Simulation summary

Substitutional Sb on the Y site in C-type yttrium sesquioxide (Y site surrounded by 6 O atoms averaging 2.28 Å away, m_tot(q = +1) = 1 μB, m_tot(q = 0) = 0 μB) was studied in HISS (remark: one charge is never the lowest (negative U); the host also self-traps holes; such values missed their lab check), where its vertical emission energy for radiative hole capture at charge state 0 equals 1.68 eV and its E_abs for hole photoemission to the valence band from q = +1 (vertical) equals 4.80 eV.
Within DFT-r2SCAN, an interstitial Li atom paired with a substitutional Au dopant in elemental silicon (Si) (M_tot = 2 μ_B at q = 0, M_tot = 1 μ_B at q = -1) (remark: the spin is unsure; such energies were too low in their lab check) is found to have a vertical transition energy for radiative electron capture, initial charge state 0 of 0.16 eV, a Franck-Condon photoionization energy for electron release from charge -1 of 0.30 eV, a vertical emission energy for radiative hole capture at charge state -1 of 0.48 eV and an E_abs for hole photoemission to the valence band from q = 0 (vertical) of 0.62 eV.
Within DFT-r2SCAN, a vacant O site paired with substitutional Ti on the Ga site in monoclinic gallium sesquioxide (CN(Ga site) = 6 O at 2.00 Å on average, CN(O site) = 4 Ga at 2.01 Å on average, total moment 1 μ_B in the +2 charge state and 0 μ_B in the +1 charge state, using the metastable structure of the +1 charge state) (remark: one charge is never the lowest (negative U); it has rearranged away from the named sites; the pair isn't bound at some charges; the host also self-traps holes; such energies were too low in their lab check) is found to have a vertical emission energy for radiative hole capture at charge state +1 of 0.48 eV.
Substitutional C on the O site in hafnium(IV) oxide (HfO2) in No. 29 (O site surrounded by 4 Hf atoms averaging 2.18 Å away, m_tot(q = +3) = 1 μB, m_tot(q = +2) = 0 μB) was studied in DFT-HSE06 (remark: it has rearranged away from the named sites; such energies were too low in their lab check), where its vertical transition energy for radiative electron capture, initial charge state +3 equals 2.01 eV, its Franck-Condon photoionization energy for electron release from charge +2 equals 4.38 eV, its vertical emission energy for radiative hole capture at charge state +2 equals 1.71 eV and its E_abs for hole photoemission to the valence band from q = +3 (vertical) equals 4.08 eV.
Substitutional P on the Si site paired with substitutional C on the O site in low quartz (silicon(IV) oxide) (M_tot = 0 μ_B at q = +3, M_tot = 1 μ_B at q = +2) was studied in DFT-HSE06 (remark: one charge is never the lowest (negative U); the pair isn't bound at some charges; an unsure charge correction; such energies were too low in their lab check), where its vertical transition energy for radiative electron capture, initial charge state +3 equals 3.61 eV and its E_abs for hole photoemission to the valence band from q = +3 (vertical) equals 4.22 eV.
Within DFT-r2SCAN, substitutional Mn on the Hf site in zircon-type hafnium(IV) silicate (M_tot = 3 μ_B at q = 0, M_tot = 4 μ_B at q = -1) (remark: such energies were too low in their lab check) is found to have a vertical transition energy for radiative electron capture, initial charge state 0 of 3.62 eV and an E_abs for hole photoemission to the valence band from q = 0 (vertical) of 2.37 eV.
Substitutional Cu on the Ti site in anatase titanium(IV) oxide in No. 141 (M_tot = 2 μ_B at q = -1, M_tot = 1 μ_B at q = -2) was studied in HISS (remark: a lower electronic state was found; such values missed their lab check), where its vertical transition energy for radiative electron capture, initial charge state -1 equals 1.30 eV and its Franck-Condon photoionization energy for electron release from charge -2 equals 3.77 eV.
Substitutional Ag on the Si site in 3C-carborundum in No. 216 (M_tot = 3 μ_B at q = 0, M_tot = 2 μ_B at q = -1) was studied in HISS (remark: the spin is unsure; such values missed their lab check), where its vertical transition energy for radiative electron capture, initial charge state 0 equals 0.55 eV, its Franck-Condon photoionization energy for electron release from charge -1 equals 1.12 eV, its vertical emission energy for radiative hole capture at charge state -1 equals 1.63 eV and its E_abs for hole photoemission to the valence band from q = 0 (vertical) equals 2.20 eV.
A vacant N site paired with substitutional B on the Si site in beta-trisilicon tetranitride in No. 176 (N site surrounded by 3 Si atoms averaging 1.73 Å away, m_tot(q = +1) = 1 μB, m_tot(q = 0) = 0 μB) was studied in DD-r2SCAN (remark: one charge is never the lowest (negative U); such values missed their lab check), where its vertical transition energy for radiative electron capture, initial charge state +1 equals 3.75 eV and its E_abs for hole photoemission to the valence band from q = +1 (vertical) equals 3.20 eV.
Within DFT-HSE06, a single vacancy paired with a substitutional Mg dopant in cubic diamond (carbon) (M_tot = 1 μ_B at q = +1, M_tot = 0 μ_B at q = 0) (remark: the spin is unsure; may be a broken-symmetry spin state; such energies were too low in their lab check) is found to have a vertical transition energy for radiative electron capture, initial charge state +1 of 4.80 eV, a Franck-Condon photoionization energy for electron release from charge 0 of 5.05 eV, a vertical emission energy for radiative hole capture at charge state 0 of 0.24 eV and an E_abs for hole photoemission to the valence band from q = +1 (vertical) of 0.50 eV.
Substitutional Be on the Al site in alpha-aluminum(III) oxide in No. 167 (M_tot = 2 μ_B at q = +1, M_tot = 1 μ_B at q = 0) was studied in HISS (remark: such values missed their lab check), where its vertical transition energy for radiative electron capture, initial charge state +1 equals 6.48 eV and its E_abs for hole photoemission to the valence band from q = +1 (vertical) equals 2.97 eV.
Cu on Zn's site next to interstitial H in wurtzite ZnO in P63mc (net spin 1 μB at charge +1 and 0 μB at charge 0) was studied in HISS (remark: such values missed their lab check), where its vertical transition energy for radiative electron capture, initial charge state +1 equals 0.33 eV, its Franck-Condon photoionization energy for electron release from charge 0 equals 2.30 eV, its vertical emission energy for radiative hole capture at charge state 0 equals 1.16 eV and its E_abs for hole photoemission to the valence band from q = +1 (vertical) equals 3.13 eV.
Within DFT-HSE06, C on O's site in monoclinic ZrO2 in P21/c (on the O site with 3 Zr neighbours at a mean 2.09 Å, net spin 0 μB at charge +6 and 1 μB at charge +5) (remark: it has rearranged away from the named sites; one charge is never the lowest (negative U); an unsure charge correction; the host also self-traps holes; such energies were too low in their lab check) is found to have a vertical emission energy for radiative hole capture at charge state +5 of 0.92 eV and an E_abs for hole photoemission to the valence band from q = +6 (vertical) of 4.50 eV.
A N self-interstitial in aluminium nitride (AlN) (M_tot = 1 μ_B at q = 0, M_tot = 0 μ_B at q = -1) was studied in DFT-HSE06 (remark: such energies were too low in their lab check), where its vertical transition energy for radiative electron capture, initial charge state 0 equals 1.62 eV, its Franck-Condon photoionization energy for electron release from charge -1 equals 4.16 eV, its vertical emission energy for radiative hole capture at charge state -1 equals 1.44 eV and its E_abs for hole photoemission to the valence band from q = 0 (vertical) equals 3.97 eV.
Within DFT-r2SCAN, a vacant Ga site paired with substitutional Zn on the Ga site in gallium mononitride (GaN) (M_tot = 1 μ_B at q = +1, M_tot = 0 μ_B at q = 0) (remark: the same atoms are lower as another defect; such energies were too low in their lab check) is found to have a vertical transition energy for radiative electron capture, initial charge state +1 of 1.23 eV, a Franck-Condon photoionization energy for electron release from charge 0 of 2.11 eV, a vertical emission energy for radiative hole capture at charge state 0 of 0.25 eV and an E_abs for hole photoemission to the valence band from q = +1 (vertical) of 1.13 eV.